Task: estimate the ωB97M-V//ωB97X-D3(BJ) result for gaseous Ni(dmae) (name: (2-dimethylaminoethoxo)nickel) (remark: not checked against measurements; a ground state's spin is unsure).
Answer: adiabatic electron affinity EA_ad 0.24 eV

Q: What does B2GP-PLYP-D3(BJ)//ωB97X-D3(BJ) give for gaseous Fe(chd)(CO)3 (name: tricarbonyl(1,3-cyclohexadiene)iron) (remark: not checked against measurements; the double hybrid and the other functionals disagree; spin-contaminated)?
A: The adiabatic electron affinity (rearranged anion) is -0.78 eV and the VDE of the anion after isomerisation is 1.61 eV.

Task: estimate the ωB97M-V//ωB97X-D3(BJ) result for gaseous RhCp(CO)(NCMe) (name: (acetonitrile)(carbonyl)(cyclopentadienyl)rhodium) (remark: not checked against measurements; the ion may have a lower form).
Answer: adiabatic electron affinity (rearranged anion) 0.54 eV

Q: What does CCSD(T)//ωB97X-D3(BJ) give for gaseous FeH2 (name: iron dihydride)?
A: The adiabatic electron affinity EA_ad is 0.87 eV.

Task: estimate the ωB97M-V//ωB97X-D3(BJ) result for gaseous SbMe(NiPr2) (name: (diisopropylamido)(methyl)antimony) (remark: not checked against measurements).
Answer: adiabatic electron affinity EA_ad 1.01 eV

Q: What does PBE0-D3(BJ)//ωB97X-D3(BJ) give for gaseous BCl2(NiPr2) (name: dichloro(diisopropylamino)borane) (remark: not checked against measurements; the ion is at best metastable; a dipole-bound anion wouldn't show in this basis)?
A: The adiabatic electron affinity EA_ad is -0.46 eV.